First-principles data

We ran HSE06 on r2SCAN geometries on an O atom (bonded to 2 Ga and 1 Zn at 1.85 to 2.03 Å) in amorphous InGaZnO4 (cooled at 270 K/ps) (defect-free, quenched sample 1) (remark: such values missed their lab check; a learned potential made the glass) and found that its quadrupole coupling C_Q of ¹⁷O is 4.88 MHz.